DFT results

Zr$_2$Hf$_8$C$_7$N in Pm, middle pair by r2SCAN+SOC (remark: doubtful: it includes the strain energy of another functional's geometry) → energy change ΔE on forming the pair from isolated defects 0.038 eV
Mn3Al9Ga in Cc, far pair by HISS (remark: doubtful: it includes the strain energy of another functional's geometry) → energy change ΔE on forming the pair from isolated defects 0.007 eV
BiSc$_7$Te$_2$Se$_2$ in P1, middle pair by DFT-LDA (remark: doubtful: it includes the strain energy of another functional's geometry) → energy change ΔE on forming the pair from isolated defects -1.686 eV
Ga13Pb2Al10N25 in P1, far pair by PET-OMat-S (machine-learned potential) → energy change ΔE on forming the pair from isolated defects 0.661 eV
Pt$_3$Na$_3$K$_3$SbTe$_5$ in P1, far pair by r2SCAN+rVV10 (remark: doubtful: it includes the strain energy of another functional's geometry) → energy change ΔE on forming the pair from isolated defects -0.009 eV
Hf7Nb12Mo2W7C21 in P1, middle pair by PET-OMAD-S (machine-learned potential) (remark: doubtful: the cells may differ in a second way, such as a distortion that only some of them made, so their differences needn't come from the stated change) → energy change ΔE on forming the pair from isolated defects 0.641 eV
Bi6O3GeS5 in Cm, close pair by BEEF-vdW (remark: doubtful: it includes the strain energy of another functional's geometry) → energy change ΔE on forming the pair from isolated defects -1.363 eV
Ga$_{16}$Cd$_2$Ag$_{18}$Ca$_9$ in Cm, middle pair by r2SCAN+SOC (remark: doubtful: it includes the strain energy of another functional's geometry) → energy change ΔE on forming the pair from isolated defects 0.032 eV
Ta3Mo3S5NSe6, sheet, far pair by DFT-LDA (remark: doubtful: it includes the strain energy of another functional's geometry) → energy change ΔE on forming the pair from isolated defects -0.053 eV
Bi$_8$In$_7$Hf in Imm2, middle pair by HSE12 (remark: doubtful: it includes the strain energy of another functional's geometry) → energy change ΔE on forming the pair from isolated defects -0.157 eV
In7GaGeP7 in P1, middle pair by mBEEF (remark: doubtful: it includes the strain energy of another functional's geometry) → energy change ΔE on forming the pair from isolated defects -0.034 eV
ZrSn3S5BrTe2 in P1, middle pair by DFT (PBEsol) (remark: doubtful: the reference from which the result counts may be unsound) → energy change ΔE on forming the pair from isolated defects -0.157 eV
Sn$_3$Ru$_8$FeSc$_6$ in Cm, middle pair by PET-OMat-S (machine-learned potential) → energy change ΔE on forming the pair from isolated defects -0.047 eV
CdMg$_7$Ge$_4$O$_{16}$ in P2/m, far pair by r2SCAN meta-GGA → energy change ΔE on forming the pair from isolated defects 0.057 eV
Ga$_8$Pt$_5$NiSr$_2$ in Cm, middle pair by DFT (PBEsol) (remark: doubtful: the reference from which the result counts may be unsound) → energy change ΔE on forming the pair from isolated defects -0.246 eV
Sc$_6$Y$_6$ON$_{11}$ in P1, far pair by r2SCAN meta-GGA (remark: doubtful: the reference from which the result counts may be unsound) → energy change ΔE on forming the pair from isolated defects 0.094 eV
In$_8$AlAs$_9$ in R3m, far pair by MS-B86bl (remark: doubtful: it includes the strain energy of another functional's geometry) → energy change ΔE on forming the pair from isolated defects -0.068 eV
La3Zn8GaIn3 in P-1, middle pair by HSE06 hybrid DFT (remark: doubtful: it includes the strain energy of another functional's geometry) → energy change ΔE on forming the pair from isolated defects 0.046 eV
Al$_7$Ga$_6$Sr$_2$Si in Immm, close pair by PET-MAD-S 1.6 (machine-learned potential) → energy change ΔE on forming the pair from isolated defects 0.226 eV
Co$_9$Ir$_{15}$Ru$_{10}$Cu$_2$ in P3, far pair by r2SCAN+rVV10 (remark: doubtful: it includes the strain energy of another functional's geometry) → energy change ΔE on forming the pair from isolated defects 0.185 eV
Na$_2$H$_6$N$_4$C$_4$O$_5$F in Cm, close pair by DFT-LDA (remark: doubtful: it includes the strain energy of another functional's geometry) → energy change ΔE on forming the pair from isolated defects -1.496 eV
Mo$_9$Nb$_3$S$_6$As$_2$Se$_{16}$ in P31m, close pair by HSE06+D3(BJ) (remark: doubtful: it includes the strain energy of another functional's geometry) → energy change ΔE on forming the pair from isolated defects -0.026 eV
Pt$_7$ZnSc$_4$ in C2, far pair by r2SCAN meta-GGA (remark: doubtful) → energy change ΔE on forming the pair from isolated defects 0.248 eV
Be$_8$PO$_7$ in Cm, far pair by DFT (PBEsol) (remark: doubtful: the cell, or its vacuum, may be too small for this result) → energy change ΔE on forming the pair from isolated defects -1.636 eV
CdGa6N2P5 in C2, middle pair by r2SCAN+D3(BJ)-ATM (remark: doubtful: it includes the strain energy of another functional's geometry) → energy change ΔE on forming the pair from isolated defects -0.174 eV
GaAl$_{11}$Cu$_2$Ti$_2$ in P1, far pair by DFT (PBEsol) (remark: doubtful: the cells may differ in a second way, such as a distortion that only some of them made, so their differences needn't come from the stated change) → energy change ΔE on forming the pair from isolated defects -0.123 eV
Ga$_5$CdIn$_2$Se$_6$S$_2$ in R3m, close pair by SCAN+rVV10 (remark: doubtful: it includes the strain energy of another functional's geometry) → energy change ΔE on forming the pair from isolated defects -0.548 eV
NbSi$_7$N$_8$O$_4$ in P1, middle pair by DFT-LDA (remark: doubtful: it includes the strain energy of another functional's geometry) → energy change ΔE on forming the pair from isolated defects -0.331 eV
InSn$_3$Ge$_{11}$C$_3$ in P1, far pair by HSE06 hybrid DFT (remark: doubtful: it includes the strain energy of another functional's geometry) → energy change ΔE on forming the pair from isolated defects -1.129 eV
Hg$_9$Cd$_3$Mg$_3$P$_2$Te$_{13}$ in P1, far pair by CHGNet 0.3.0 (machine-learned potential) → energy change ΔE on forming the pair from isolated defects -0.328 eV
Sn$_2$WTi$_7$C$_4$P$_2$ in P3m1, middle pair by HSE06 hybrid DFT (remark: doubtful: it includes the strain energy of another functional's geometry) → energy change ΔE on forming the pair from isolated defects 0.026 eV
Bi$_2$Si$_3$O$_8$Br in P1, middle pair by PET-OMAD-S (machine-learned potential) → energy change ΔE on forming the pair from isolated defects -1.451 eV